According to DFT (PBEsol), a copper-on-zinc substitution (Cu_Zn) in BCT-ZnO (dopant: Cu, 6.25%) has a unit cell dimension a of 5.537 Å, a cell length c of 3.221 Å, a ⟨dNN⟩ (dopant site, 4-fold coordination) of 1.989 Å and a relative variation of the volume per atom of 0.001 %.

According to DFT (PBE), a gallium-on-silicon substitution (Ga_Si) in rhombohedral SiC (R-3m) (site fraction 1/14) has a unit cell dimension a of 3.102 Å, a cell length c of 16.12 Å, a ⟨dNN⟩ (dopant site, 3-fold coordination) of 2.039 Å and a relative variation of the volume per atom of 0.969 %.

Experiment gives MnSi (P213) a = 4.559 Å (B20, polycrystal, XRD Rietveld refinement). At the DFT (PBEsol) level, B20 MnSi (P213) shows a unit cell dimension a of 4.470 Å.

In the lab, Na3Bi (P63/mmc) shows a density of 3.7 g/cm³ (X-ray density). At the r2SCAN meta-GGA level, cubic Na3Bi (Fm-3m) shows a unit cell dimension a of 7.606 Å, a D_calc of 4.196 g cm⁻³, an average nearest-neighbor distance ⟨dNN⟩ of 3.293 Å and a minimum interatomic distance of 3.293 Å.

According to DFT (PBE), PtPd2Hg (C2/m) has a unit cell dimension a of 9.305 Å, a cell length b of 2.908 Å, a cell length c of 5.009 Å, a D_calc of 15.16 g cm⁻³, an average nearest-neighbor distance ⟨dNN⟩ of 2.814 Å and a β (conventional cell) of 100.3 deg.

At the DFT (PBEsol) level, Zn substituting for Pd (site 1 of 3) in PdPtGe (Pm) (16.7% Zn) shows a unit cell dimension a of 6.815 Å, a cell length b of 3.344 Å, a cell length c of 6.854 Å, a ⟨dNN⟩ (dopant site, 11-fold coordination) of 2.753 Å and a relative variation of the volume per atom of -0.089 %.

When LuNi2B2C (I4/mmm) is measured, a = 3.472 Å (298 K). According to DFT (PBE), tetragonal LuNi2B2C (I4/mmm) has a unit cell dimension a of 3.469 Å and a cell length c of 10.57 Å.

According to DFT (PBEsol), tetragonal WTiO4 (I-4m2) has a unit cell dimension a of 3.897 Å, a cell length c of 8.525 Å, a D_calc of 7.586 g cm⁻³, an average nearest-neighbor distance ⟨dNN⟩ of 1.950 Å and a minimum interatomic distance of 1.949 Å.

At the r2SCAN meta-GGA level, an arsenic-on-tellurium substitution (As_Te) in wurtzite CdTe (P63mc) (site fraction 1/18) shows a unit cell dimension a of 4.608 Å, a cell length c of 7.572 Å, a ⟨dNN⟩ (dopant site, 4-fold coordination) of 2.598 Å and a relative variation of the volume per atom of -1.355 %.

At the r2SCAN meta-GGA level, trigonal TiMoCN (P3m1) shows a unit cell dimension a of 2.962 Å and a cell length c of 5.425 Å.

According to r2SCAN meta-GGA, Li substituting for Pd (4-fold site) in LaPd2Sb2 (P4/nmm) (12.5% Li) has a unit cell dimension a of 4.670 Å, a cell length c of 10.56 Å, a ⟨dNN⟩ (dopant site, 4-fold coordination) of 2.709 Å and a relative variation of the volume per atom of 0.244 %.

According to DFT (PBEsol), tetragonal Pb3SSeTe (I4mm) has a unit cell dimension a of 4.363 Å, a cell length c of 18.54 Å, a D_calc of 8.094 g cm⁻³, an average nearest-neighbor distance ⟨dNN⟩ of 2.944 Å and a minimum interatomic distance of 2.862 Å.

As measured, EuCl2 (Fm-3m) has a = 7.15 Å (cubic high-temperature). As measured, EuCl2 (PbCl2 type, Pnma) has a density of 4.9 g/cm³ (298 K, X-ray diffraction). At the DFT (PBEsol) level, cubic EuCl2 (Fm-3m) shows a unit cell dimension a of 6.822 Å, a D_calc of 4.662 g cm⁻³, an average nearest-neighbor distance ⟨dNN⟩ of 2.954 Å and a mean Cl–neighbor distance (4 nearest neighbors) of 2.954 Å.

At the DFT (PBE) level, a substitutional ruthenium dopant (Ru_Pt) in fcc Pt (site fraction 1/27) shows a unit cell dimension a of 3.962 Å, a ⟨dNN⟩ (dopant site, 12-fold coordination) of 2.777 Å and a relative variation of the volume per atom of -0.457 %.

At the r2SCAN meta-GGA level, a germanium-on-gallium substitution (Ge_Ga) in calcite-type GaBO3 (site fraction 1/8) shows a unit cell dimension a of 4.591 Å, a cell length c of 14.31 Å, a ⟨dNN⟩ (dopant site, 6-fold coordination) of 2.075 Å and a relative variation of the volume per atom of 1.632 %.

According to DFT (PBEsol), tetragonal Sr2TiNbO6 (I4/m) has a unit cell dimension a of 5.574 Å, a cell length c of 7.944 Å, a D_calc of 5.544 g cm⁻³, an average nearest-neighbor distance ⟨dNN⟩ of 2.108 Å and a mean Sr–neighbor distance (12 nearest neighbors) of 2.797 Å.

As measured, WO3 (P21/c) has a density of 7.16 g/cm³ (crystalline, approximate). At the DFT (PBE) level, WO3 (R-3c) shows a unit cell dimension a of 5.413 Å, a cell length c of 13.29 Å, a D_calc of 6.853 g cm⁻³, an average nearest-neighbor distance ⟨dNN⟩ of 1.917 Å and a mean W–neighbor distance (6 nearest neighbors) of 1.917 Å.

At the DFT (PBEsol) level, orthorhombic Hf2Zr2TiN5 (Immm) shows a unit cell dimension a of 3.162 Å, a cell length b of 4.477 Å, a cell length c of 15.82 Å, a D_calc of 9.749 g cm⁻³, an average nearest-neighbor distance ⟨dNN⟩ of 2.219 Å and a mean Zr–neighbor distance (6 nearest neighbors) of 2.244 Å.

At the DFT (PBE) level, a cadmium-on-sodium substitution (Cd_Na) in orthorhombic KNaSe (Pnma) (dopant: Cd, 25%) shows a unit cell dimension a of 8.138 Å, a cell length b of 4.967 Å, a cell length c of 8.743 Å, a ⟨dNN⟩ (dopant site, 4-fold coordination) of 2.970 Å and a relative variation of the volume per atom of 2.208 %.

At the DFT-LDA level, Ga substituting for Sn in SnSiGe2 (P3m1) (1 in 9) shows a unit cell dimension a of 4.053 Å, a cell length c of 6.731 Å, a ⟨dNN⟩ (dopant site, 4-fold coordination) of 2.392 Å and a relative variation of the volume per atom of -1.528 %.

According to PBE+D3(BJ), an arsenic-on-sulfur substitution (As_S) (site 4 of 5) in trigonal Hf2ZrS5Se (P3m1) (site fraction 1/20) has a unit cell dimension a of 3.621 Å, a cell length c of 17.43 Å, a ⟨dNN⟩ (dopant site, 3-fold coordination) of 2.648 Å and a relative variation of the volume per atom of -0.283 %.

At the rev-vdW-DF2 level, a phosphorus-on-sulfur substitution (P_S) (next to 3 Ta) in hexagonal TaWS4 (P-6m2) (site fraction 1/16) shows a unit cell dimension a of 3.249 Å, a cell length c of 12.29 Å, a ⟨dNN⟩ (dopant site, 3-fold coordination) of 2.461 Å and a relative variation of the volume per atom of 0.060 %.

According to DFT (PBE), monoclinic Al5As3Sb2 (C2) has a unit cell dimension a of 13.23 Å, a cell length b of 5.931 Å, a cell length c of 9.363 Å, a D_calc of 3.848 g cm⁻³, an average nearest-neighbor distance ⟨dNN⟩ of 2.530 Å and a β (conventional cell) of 134.9 deg.

At the DFT (PBEsol) level, a bismuth-on-tin substitution (Bi_Sn) in rhombohedral SnGe7 (R3m) (site fraction 1/4) shows a unit cell dimension a of 4.111 Å, a cell length c of 40.50 Å, a ⟨dNN⟩ (dopant site, 4-fold coordination) of 2.711 Å and a relative variation of the volume per atom of 1.359 %.

At the DFT (PBE) level, Sn substituting for Ga in a sheet of NiGa2S4 (1 in 8) (remark: not the ground state) shows a unit cell dimension a of 3.685 Å, a vertical distance between the top and bottom atoms of 9.116 Å, a ⟨dNN⟩ (dopant site, 4-fold coordination) of 2.546 Å and a relative variation of the area per atom of 1.210 %.

According to r2SCAN meta-GGA, a carbon-on-nitrogen substitution (C_N) (site 1 of 7) in orthorhombic Y2Sc2In3N7 (Imm2) (dopant: C, 7.14%) has a unit cell dimension a of 3.324 Å, a cell length b of 4.760 Å, a cell length c of 23.01 Å, a ⟨dNN⟩ (dopant site, 6-fold coordination) of 2.362 Å and a relative variation of the volume per atom of 0.865 %.

According to DFT (PBE), Ni substituting for Co (8-fold site) in CoFe (C2/m) (25% Ni) has a unit cell dimension a of 8.997 Å, a cell length b of 2.860 Å, a cell length c of 8.038 Å, a ⟨dNN⟩ (dopant site, 8-fold coordination) of 2.478 Å and a relative variation of the volume per atom of 0.227 %.

At the PBE+D3(BJ) level, hexagonal MoPI (P63mc) shows a unit cell dimension a of 3.335 Å and a cell length c of 12.39 Å.

At the DFT (PBEsol) level, CuAu-I-type Ga2SbAs shows a unit cell dimension a of 4.178 Å and a cell length c of 5.901 Å.

At the DFT (PBEsol) level, monoclinic InGa2Al3P6 (Pm) shows a unit cell dimension a of 5.515 Å, a cell length b of 3.907 Å and a cell length c of 11.74 Å.

According to DFT (PBE), Li8SeS3 (Pm-3m) has a unit cell dimension a of 5.782 Å.

According to r2SCAN meta-GGA, an oxygen-on-carbon substitution (O_C) (next to 2 Hf and 4 Zr) in tetragonal HfZrC2 (P4/mmm) (dopant: O, 6.25%) has a unit cell dimension a of 3.299 Å, a cell length c of 4.668 Å, a ⟨dNN⟩ (dopant site, 6-fold coordination) of 2.379 Å and a relative variation of the volume per atom of -0.418 %.